DFT results

compound & space group & system & theory & remark & result & observed \\
\hline
ordered WS$_{1.5}$Se$_{0.5}$ & #25 & V$_\text{S}^{×}$ (site 1 of 3), 24-atom supercell & GFN1-xTB (tight binding) & - & calculated widest gap near the Fermi level 0.273 eV; calculated gap between filled and empty levels 0.273 eV & - \\
Sc2Se2Te & R-3m & sheet, 2 layers & HSE06 & - & calculated smallest direct gap 2.337 eV & - \\
BST50 & #8 & - & PBEsol & - & lattice constant a 5.588 Å; lattice constant b 5.578 Å; lattice constant c 7.883 Å & - \\
α-tin monoxide & #129 & atomically thin sheet, 4 layers thick & PBE+D3(BJ) & - & electron affinity 3.96 eV & SnO (P4/nmm): electron affinity 3.8 eV (printed film about 4 nm thick, UPS) \\
AgNiSn$_2$ & #164 & (10-10)-oriented surface, 14.3 Å thick & PBE & - & calculated band gap 0.00 eV & - \\
tungsten(VI) oxide & #59 & Ta$_\text{W}$, doped at 1 in 8, biaxially strained by -1% in the (100) plane & PBEsol & doubtful: the moment doesn't fit the electron count, so bands are partly filled on this k-mesh & calculated widest gap near the Fermi level 0.817 eV; calculated gap between filled and empty levels 0.000 eV & undoped WO3 (P21/c): band gap 2.7 eV (indirect) \\
ordered In$_{0.5}$Ga$_{0.5}$Se & #160 & - & revTPSS & - & hole mass (harmonic mean over directions) 0.151 m_e & - \\
Zr2CN & P4/nmm & (100) surface, 9.8 Å film & PBEsol & - & surface energy 3.27 J/m2 & - \\
CdTe & - & (10-10) film, about 12 Å thick, with Se for the outermost Te & PBEsol & - & mean distance to the nearest neighbour 2.691 Å; height between the outermost atoms 9.129 Å; distance from a replaced site to the nearest atom of the rest of the film 2.536 Å & - \\
CdMgSTe & #156 & (11-20)-oriented surface, 8.6 Å thick & HSE06@PBE & - & electron affinity 3.65 eV & - \\
ordered GeS$_{0.25}$Te$_{0.75}$ & - & atomically thin sheet & PBEsol & - & calculated band gap 0.63 eV & - \\
ordered PtS$_{0.25}$Se$_{1.75}$ & #6 & atomically thin sheet, 2 layers thick & PBE+D3(BJ) & doubtful & ionization potential 4.76 eV & - \\
Hg$_3$Cd$_2$SeTe$_4$ & #8 & - & Stillinger-Weber (force field) & - & volume 32.6 Å³/atom & - \\
ScV$_4$N$_5$ & #123 & (101)-oriented surface, 11.3 Å thick & PBEsol & doubtful: the cells may differ in a second way, such as a distortion that only some of them made, so their differences needn't come from the stated change & density of states within about 0.2 eV of the Fermi level 0.553 states/eV per atom & - \\
magnesium metavanadate & #12 & (110)-oriented surface, 13.0 Å thick & PBEsol & - & ionization potential 7.49 eV & - \\
TiCrB$_4$ & #191 & Hf$_\text{Ti}$, substitution level 1/4 & SevenNet-0 (machine-learned potential) & - & substitution energy 0.54 eV & - \\